DFT results

When Si5N2S3Cl10 in No. 1 is calculated with r2SCAN+D4, the lattice energy is 103.0 kJ/mol.
When Sb2O3 in Fd-3m is calculated with r2SCAN+D4, the lattice energy is 213.6 kJ/mol.
We ran r2SCAN+D4 on Hg2AlBr4 in No. 2 and found that its lattice energy is 280.7 kJ/mol.
We ran r2SCAN+rVV10 on HgIBr in No. 31 and found that its lattice energy is 94.0 kJ/mol.
When BF3 in P3121 is calculated with optB86b-vdW, the lattice energy is 37.1 kJ/mol.
We ran r2SCAN+D4 on CH4O2Se in P-1 and found that its lattice energy is 117.0 kJ/mol and its lattice energy without the dispersion term is 91.4 kJ/mol.
When SiF4 in I-43m is calculated with rev-vdW-DF2, the lattice energy is 29.4 kJ/mol.
We ran r2SCAN+D4 on AsClF4 in No. 63 and found that its lattice energy is 43.1 kJ/mol.
We ran r2SCAN+D4 on AlI3 in No. 14 and found that its lattice energy is 97.5 kJ/mol.
We ran r2SCAN+rVV10 on ReO2Cl3 in No. 2 and found that its lattice energy is 105.1 kJ/mol.
When SbCl5 in No. 194 is calculated with PBE+D3, the lattice energy is 60.8 kJ/mol.
We ran r2SCAN+rVV10 on SO2 in No. 41 and found that its lattice energy is 45.1 kJ/mol and its lattice energy without the dispersion term is 27.2 kJ/mol.
When C2N4TeS in No. 7 is calculated with r2SCAN+D4, the lattice energy is 115.2 kJ/mol and the lattice energy without the dispersion term is 71.5 kJ/mol.
When S18Cl2 in No. 5 is calculated with r2SCAN+D4, the lattice energy is 187.9 kJ/mol.
When C4Cl6 in R-3 is calculated with r2SCAN+rVV10, the lattice energy is 71.3 kJ/mol.
When BiBr3 in No. 62 is calculated with r2SCAN+D4, the lattice energy is 107.7 kJ/mol.